Simulation summary

Q: What does HSE06 (partly with r2SCAN force constants) + T-matrix and Boltzmann transport give for rhodium incorporated on the carbon sublattice (Rh_C) in 3C-SiC [F-43m] (+1 charge state, 1 × 10²⁰ defects per cm³, at 300 K within the relaxation time approximation, excluding scattering by free carriers) (remark: the same calculation in r2SCAN missed its lab check on dopants that give free carriers; the defect's scattering is probably a little low; may not be converged in the phonon mesh; from a small supercell, whose images affect the defect strongly)?
A: The frequency up to which the spectral thermal conductivity integrates to 50% of κ_lat is 4.8 THz and the MFP at the 50% point of the phonon thermal conductivity accumulation function is 270 nm.